First-principles data

HSE06 run on cubic indium oxide, silicon on the indium site adjacent to an oxygen self-interstitial (Si_In–O_i), charge +2, spin 1/2, on the In site with 6 O at a mean 2.19 Å, about C1 symmetry, nucleus: In with 6 O at 2.11 to 2.21 Å, 2.6 Å from the atom with the most spin (remark: the isotropic part lacks core polarization) finished: smallest-magnitude principal value of the ¹¹⁵In hyperfine tensor = -17.9 MHz, intermediate-magnitude principal value of the ¹¹⁵In hyperfine tensor = -18.5 MHz, principal ¹¹⁵In hyperfine coupling constant of largest magnitude = -20.0 MHz